Calculated properties

TiVSiGe in Cm was studied in TPSS (remark: doubtful: it includes the strain energy of another functional's geometry), where its mixing energy relative to TiVGe2 and TiVSi2 in the Pmm2 structure equals 12.82 meV atom⁻¹.